First-principles data

In4ScY3, (110)-oriented slab, ~10 Å thick, outermost In replaced by Zn | r2SCAN meta-GGA | WF 3.49 eV
Bi8Rh3Y4 (P-4m2), neutral antisite Y on the Rh sublattice (site 2 of 3), 30-atom supercell, elemental reference states | r2SCAN meta-GGA | energy of formation 0.75 eV